Computed values

Within PBEsol on HSE06 geometries, N at an interstitial site (N_i) in c-silicon (charge 0, spin 1/2, about Cs symmetry, nucleus: Si with 4 Si at 2.33 to 2.36 Å, 3.72 Å from the atom with the most spin, mean of 2 alike) (remark: the isotropic part lacks core polarization) is found to have a Fermi-contact hyperfine coupling a for silicon-29 of -16.6 MHz and a silicon-29 dipolar hyperfine coupling constant (A∥ − A_iso)/2 of -3.03 MHz.